According to GGA-PBEsol, Pd₅Sn (R32, No. 155) has a bulk modulus B_0 of 188 GPa.

According to SOGGA, a Br atom occupying a S lattice site (site 1 of 2) in ordered ScSe₀.₂₅S₀.₇₅ (Cmmm, No. 65) (sublattice concentration 1/12) has a near-Fermi-level density of states (DOS, window half-width ≈ 0.4 eV) of 0.552 states/eV per atom.